Computed values

Crystal & System & Method & Remark & Total EI cross section (50 eV) [Å²] & Total EI cross section (70 eV) [Å²] & Total EI cross section (100 eV) [Å²] & Total EI cross section (200 eV) [Å²] & Total EI cross section (500 eV) [Å²] & Total EI cross section (1000 eV) [Å²] \\
\hline
gaseous Fe(CO)4(NCMe) & name: (acetonitrile)tetracarbonyliron & binary-encounter-Bethe (BEB) theory on G0W0 levels//ωB97X-D3(BJ) & not checked against measurements & 20.4 & 22.6 & 23.1 & 19.9 & 12.6 & 7.87 \\
gaseous AsH2(NiPr2) & name: (diisopropylamino)arsine & binary-encounter-Bethe (BEB) theory on Hartree-Fock orbitals with an ωB97M-V threshold & not checked against measurements & 21.4 & 22.6 & 21.9 & 17.2 & 9.96 & 6.01 \\
gaseous SiMe2(NMe2) & name: (dimethylamido)dimethylsilicon & binary-encounter-Bethe (BEB) theory on G0W0 levels//ωB97X-D3(BJ) & not checked against measurements & 18.2 & 19.0 & 18.1 & 14.1 & 8.08 & 4.86 \\
gaseous Rh(OMe) & name: methoxorhodium & binary-encounter-Bethe (BEB) theory on G0W0 levels//ωB97X-D3(BJ) & not checked against measurements & 12.5 & 13.1 & 12.8 & 10.5 & 6.30 & 3.86 \\
gaseous Nb(NEt2) & name: (diethylamido)niobium & binary-encounter-Bethe (BEB) theory on G0W0 levels//ωB97X-D3(BJ) & not checked against measurements & 22.1 & 22.6 & 21.5 & 16.6 & 9.55 & 5.74 \\
gaseous Ru(CO)3(NMe3) & name: tricarbonyl(trimethylamine)ruthenium & binary-encounter-Bethe (BEB) theory on G0W0 levels//ωB97X-D3(BJ) & not checked against measurements & 25.5 & 27.5 & 27.3 & 22.3 & 13.5 & 8.25 \\
gaseous Rh(EtCp) & name: (ethylcyclopentadienyl)rhodium & binary-encounter-Bethe (BEB) theory on G0W0 levels//ωB97X-D3(BJ) & not checked against measurements & 26.0 & 27.0 & 26.0 & 20.5 & 12.0 & 7.28 \\
gaseous Nb(OEt)3 & name: triethoxoniobium & binary-encounter-Bethe (BEB) theory on G0W0 levels//ωB97X-D3(BJ) & not checked against measurements & 28.2 & 29.8 & 29.0 & 23.2 & 13.7 & 8.35 \\
gaseous Cu(allyl) & name: (allyl)copper & binary-encounter-Bethe (BEB) theory on G0W0 levels//ωB97X-D3(BJ) & not checked against measurements & 11.5 & 12.3 & 12.4 & 10.5 & 6.79 & 4.33 \\
gaseous Ta(NH2)3 & name: triamidotantalum & binary-encounter-Bethe (BEB) theory on G0W0 levels//ωB97X-D3(BJ) & not checked against measurements & 15.6 & 15.9 & 15.1 & 11.8 & 6.83 & 4.12 \\
gaseous VS & name: vanadium monosulfide & binary-encounter-Bethe (BEB) theory on G0W0 levels//ωB97X-D3(BJ) & not checked against measurements & 9.43 & 9.52 & 9.02 & 7.03 & 4.11 & 2.49 \\
gaseous Ru(CO)2(NH3) & name: amminedicarbonylruthenium & binary-encounter-Bethe (BEB) theory on G0W0 levels//ωB97X-D3(BJ) & not checked against measurements & 16.7 & 17.7 & 17.5 & 14.3 & 8.61 & 5.28 \\
gaseous CrO2(NEtMe)2 & name: bis(ethylmethylamido)dioxochromium & binary-encounter-Bethe (BEB) theory on Hartree-Fock orbitals with an ωB97M-V threshold & not checked against measurements; its ionization threshold is unsure & 22.4 & 24.6 & 24.7 & 20.4 & 12.4 & 7.62 \\
gaseous Sb(NMe2)3 & name: tris(dimethylamido)antimony & binary-encounter-Bethe (BEB) theory on G0W0 levels//ωB97X-D3(BJ) & not checked against measurements & 30.0 & 31.3 & 30.1 & 23.5 & 13.6 & 8.21 \\
gaseous Ga(NEt2)2 & name: bis(diethylamido)gallium & binary-encounter-Bethe (BEB) theory on G0W0 levels//ωB97X-D3(BJ) & not checked against measurements & 31.0 & 32.6 & 31.7 & 25.2 & 15.0 & 9.15 \\
gaseous HfH(NMe2)2 & name: bis(dimethylamido)hydridohafnium & binary-encounter-Bethe (BEB) theory on G0W0 levels//ωB97X-D3(BJ) & not checked against measurements & 22.8 & 23.6 & 22.6 & 17.7 & 10.2 & 6.18 \\